Calculated properties

ZrTi$_{2}$O (Imma, #74) / r2SCAN (remark: doubtful: the cells may differ in a second way, such as a distortion that only some of them made, so their differences needn't come from the stated change) / mean distance from Ti to its 2 nearest neighbours 2.063 Å